First-principles data

Within DFT (r2SCAN), LaNiPN (#129) is found to have a volumetric mass density of 6.86 g/cc, an energy above the convex hull of competing phases of -45 meV per atom, a crystal binding energy relative to isolated atoms of 5.49 eV atom⁻¹ and a total DOS at the Fermi energy of 0.34 per eV per atom.

YPd2Al (#194) was studied in DFT (r2SCAN), where its volumetric mass density equals 7.26 g/cc, its energy above the convex hull of competing phases equals -11 meV per atom and its total DOS at the Fermi energy equals 0.53 per eV per atom.